{"formula": "Si vacancy near the interface of SiO2 on 4H-SiC(11-20)", "case": "0.7 Å into the 4H-SiC from interface 2, at a site bonded to 3 C + 1 O", "xc": "HISS", "remark": "one site in one model; shallow levels aren't counted; the defect moves or rebonds away from this site; includes a wider rearrangement of the stack; probably a metastable form", "equilibrium charge state for EF = E_VBM of 4H-SiC [e]": 2, "equilibrium charge state at EF = EC in 4H-SiC [e]": -2}